Computed values

We ran harmonic transition-state theory on r²SCAN+rVV10//rev-vdW-DF2 on (CH₃)₂NNH₂* → CH₃N(CH₂)NH₂* + H* on Ir(111) precovered with 7.8 Cl/nm² (cell cross-section 1.03 nm^2) (remark: the same calculation in rev-vdW-DF2 missed its lab check on clean surfaces' barriers; the search may have missed a lower arrangement of the layer; may be too fast, as any rise to the separated fragments isn't counted) and found that its log10 of the forward rate constant in s⁻¹ at 200 °C is 5.6, its log10 of the forward rate constant in s⁻¹ at 300 °C is 6.9 and its log10 of the forward rate constant in s⁻¹ at 400 °C is 7.8.